Simulation summary

We ran r2SCAN on HSE06 geometries on a tantalum-on-zirconium substitution neighboring hydrogen in an interstitial position in m-ZrO2 (charge +1, spin 1/2, about C1 symmetry, nucleus: Zr with 7 O at 2.05 to 2.26 Å, 3.54 Å from the atom with the most spin) (remark: not checked against measurements; this charge is never the stable one) and found that its quadrupole coupling eQVzz/h of ⁹¹Zr is -21.8 MHz.